formula, symmetry, case, theory, remark, result
IrRhNiAl3, P4mm, -, DFT-PBEsol, doubtful, c-axis Drude plasma frequency 4.555 eV
L10 NiPt, P4/mmm, -, DFT-PBEsol, -, c-axis Drude plasma frequency 6.802 eV; ρ × λ (directional average) 4.779 10⁻¹⁶ Ω m²; (ρλ)_ab 4.780 10⁻¹⁶ Ω m²; product of resistivity and electron mean free path along the c direction 4.777 10⁻¹⁶ Ω m²
TaRuCoAl, P4mm, -, DFT-PBEsol, doubtful, c-axis Drude plasma frequency 1.970 eV
Ni3Fe, P-6m2, -, DFT-PBE, -, c-axis Drude plasma frequency 4.755 eV; ρ × λ (directional average) 6.822 10⁻¹⁶ Ω m²; (ρλ)_ab 5.688 10⁻¹⁶ Ω m²; product of resistivity and electron mean free path along the c direction 11.34 10⁻¹⁶ Ω m²
FePtPd, P3m1, on the lattice of FePtNi, DFT-PBE, -, c-axis Drude plasma frequency 5.433 eV; ρ × λ (directional average) 7.029 10⁻¹⁶ Ω m²; (ρλ)_ab 5.868 10⁻¹⁶ Ω m²; product of resistivity and electron mean free path along the c direction 11.63 10⁻¹⁶ Ω m²
TaNbC, P3m1, -, DFT-PBEsol, doubtful, c-axis Drude plasma frequency 3.186 eV
L10 MnAl, -, -, DFT-PBE, -, c-axis Drude plasma frequency 6.555 eV; ρ × λ (directional average) 9.492 10⁻¹⁶ Ω m²; (ρλ)_ab 10.68 10⁻¹⁶ Ω m²; product of resistivity and electron mean free path along the c direction 7.763 10⁻¹⁶ Ω m²
NiCu, P4/nmm, -, DFT-PBEsol, -, c-axis Drude plasma frequency 5.011 eV; ρ × λ (directional average) 6.963 10⁻¹⁶ Ω m²; (ρλ)_ab 6.214 10⁻¹⁶ Ω m²; product of resistivity and electron mean free path along the c direction 9.175 10⁻¹⁶ Ω m²
BiCu, P63/mmc, -, DFT-PBE, doubtful, c-axis Drude plasma frequency 8.004 eV
CoCu2, I4/mmm, -, DFT-PBEsol, -, c-axis Drude plasma frequency 6.449 eV; ρ × λ (directional average) 7.160 10⁻¹⁶ Ω m²; (ρλ)_ab 6.695 10⁻¹⁶ Ω m²; product of resistivity and electron mean free path along the c direction 8.316 10⁻¹⁶ Ω m²
Ru2Ni, P-3m1, -, DFT-PBE, doubtful, c-axis Drude plasma frequency 6.021 eV
HfCrNbN3, I4mm, constrained to the HfTiNbN3 lattice, DFT-PBE, doubtful, c-axis Drude plasma frequency 1.992 eV; product of resistivity and electron mean free path along the c direction 58.42 10⁻¹⁶ Ω m²
HfCrC, P3m1, on the lattice of HfMoC, DFT-PBEsol, -, c-axis Drude plasma frequency 2.629 eV; ρ × λ (directional average) 11.49 10⁻¹⁶ Ω m²; (ρλ)_ab 10.15 10⁻¹⁶ Ω m²; product of resistivity and electron mean free path along the c direction 15.61 10⁻¹⁶ Ω m²
MnSe, P4/nmm, -, rev-vdW-DF2, -, c-axis Drude plasma frequency 0.889 eV; ρ × λ (directional average) 24.68 10⁻¹⁶ Ω m²; (ρλ)_ab 17.39 10⁻¹⁶ Ω m²; product of resistivity and electron mean free path along the c direction 152.6 10⁻¹⁶ Ω m²
CoAgCu2, R3m, -, DFT-PBEsol, -, c-axis Drude plasma frequency 6.393 eV; ρ × λ (directional average) 8.269 10⁻¹⁶ Ω m²; (ρλ)_ab 7.719 10⁻¹⁶ Ω m²; product of resistivity and electron mean free path along the c direction 9.645 10⁻¹⁶ Ω m²
D022 VPd3, I4/mmm, constrained to the TaPd3 lattice, DFT-PBEsol, -, c-axis Drude plasma frequency 3.396 eV; ρ × λ (directional average) 10.98 10⁻¹⁶ Ω m²; (ρλ)_ab 9.248 10⁻¹⁶ Ω m²; product of resistivity and electron mean free path along the c direction 17.59 10⁻¹⁶ Ω m²